The O–F complex (O_i–F_i) in 4H-SiC (4H polytype, charge -1, Cs symmetry, local vibrational mode: the only one, an asymmetric C-O-Si stretch) was studied in DFT (r2SCAN), where its mode kinetic energy fraction on the defect O equals 0.56, its fraction of the mode's kinetic energy on a C atom 1.43 Å from the defect's O atom equals 0.36, its fraction of the mode's kinetic energy on a Si atom 1.63 Å from the defect's O atom equals 0.04 and its angle between the c axis and the displacement of the defect O atom equals 5 °.